Formula  Symmetry  Functional  Computed band gap [eV]
Sn3Si2Ge  Cm  SCAN+rVV10  0.28